DFT results

PBEsol gives the HgCd₄S₂Se₃ (11-20) surface (space group R3m) (6.4 Å film) an E_vac − E_CBM of 4.26 eV.
r2SCAN+D3(BJ) gives the ZnHg₂S₃ (100) surface (space group Cmc2₁) (6.0 Å film) an E_vac − E_CBM of 4.08 eV.
rev-vdW-DF2 gives a 2D sheet of BiSc₂SbTe₆ (space group Cm) (2 layers) (remark: doubtful) an E_vac − E_CBM of 4.61 eV.
HSE06 gives the LaKSSe (11-20) surface (space group R3m) (10.8 Å film) an E_vac − E_CBM of 2.00 eV.
r2SCAN+D4 predicts that the Al₂In₂NP₃ (11-20) surface (space group P3m1) (7.7 Å film) has an E_vac − E_CBM of 4.15 eV.
mTASK gives a sheet of BiScTe3 (space group R3m) (1 layer) (remark: doubtful) an E_vac − E_CBM of 4.36 eV.
r2SCAN+SOC predicts that the Cd₂RaP₂ (11-20) surface (space group P-3m1) (8.8 Å film) has an E_vac − E_CBM of 2.93 eV.
r2SCAN gives the alpha-tellurium dioxide (100) surface (space group P4₁2₁2) (7.3 Å film) an E_vac − E_CBM of 2.59 eV.
HSE06 gives a sheet of Mo2STe3 (space group C2/m) (3 layers) (remark: doubtful) an E_vac − E_CBM of 4.18 eV.
BLYP gives the KNCO (11-20) surface (space group R3m) (12.5 Å film) an E_vac − E_CBM of 0.97 eV.
HSE06 gives the Cd₅STe₄ (100) surface (space group Imm2) (6.7 Å film) an E_vac − E_CBM of 3.56 eV.
r2SCAN gives the Li₃ClI₂ (100) surface (space group Imm2) (4.3 Å film) an E_vac − E_CBM of 1.59 eV.
HSE06 predicts that the VTi₂HfO₈ (001) surface (space group Immm) (9.9 Å film) has an E_vac − E_CBM of 5.28 eV.
BEEF-vdW gives the Tl₅Br₄I (110) surface (space group I4/mmm) (13.3 Å film) an E_vac − E_CBM of 2.83 eV.
r2SCAN+D3(BJ)-ATM gives the (101) surface of BaSr2Sc2O6 (space group I4/mmm) (4.0 Å film) an E_vac − E_CBM of 1.32 eV.
r2SCAN predicts that the NiRuTi₂Sb₂ (110) surface (space group I-42d) (4.2 Å film) has an E_vac − E_CBM of 3.96 eV.
rev-vdW-DF2 gives the (11-20) surface of Ca2MgO3 (space group P-3m1) (8.1 Å film) an E_vac − E_CBM of 2.08 eV.
LDA gives the (11-20) surface of Na2CdSTe (space group P3m1) (4.6 Å film) an E_vac − E_CBM of 2.65 eV.
r2SCAN predicts that the MgFr₂F₄ (100) surface (space group I4/mmm) (8.4 Å film) has an E_vac − E_CBM of 0.77 eV.
r2SCAN gives the SnCdSb₂ (110) surface (space group I-42d) (18.4 Å film) an E_vac − E_CBM of 4.40 eV.
MS0 gives the NiCs₂H₄ (100) surface (space group I4/mmm) (15.2 Å film) an E_vac − E_CBM of 1.56 eV.
HLE16 predicts that neutral titanium on the zirconium site (Ti_Zr) in a sheet of TiZrI₄ (36-atom cell) has an E_vac − E_CBM of 5.37 eV.
LDA predicts that arsenic substituting for selenium (As_Se) (site 2 of 3) in a sheet of PdSe₆I₂ (1 in 24) has an E_vac − E_CBM of 5.11 eV.
r2SCAN gives the (11-20) surface of RuTlF6 (space group R-3m) (15.5 Å film) an E_vac − E_CBM of 6.83 eV.